First-principles data

Task: estimate the HSE06 result for Sc on Hf's site next to W on Hf's site in monoclinic HfO2 (P21/c) (charge 0, spin 1/2, about C1 symmetry, nucleus: Hf with 7 O at 2.04 to 2.23 Å, 3.42 Å from the atom with the most spin) (remark: hardly checked against measurements for such a metal; the isotropic part lacks core polarization).
Answer: isotropic hyperfine coupling constant of ¹⁷⁷Hf 24.8 MHz and ¹⁷⁷Hf anisotropic hyperfine parameter b (A∥ = a + 2b) 0.93 MHz